Computed values

gaseous InMe2(GeH3), name: (germyl)dimethylindium by ωB97M-V//ωB97X-D3(BJ) → Ge 4p share of the orbital emptied by vertical ionization 42 %, C 2p share of the orbital emptied by vertical ionization 21 %, In 5p share of the orbital emptied by vertical ionization 14 %, H 1s share of the orbital emptied by vertical ionization 12 %, share of the orbital emptied by vertical ionization that lies outside the free atoms' occupied shells 4 %, root-mean-square radius of the orbital emptied by vertical ionization 2.2 Å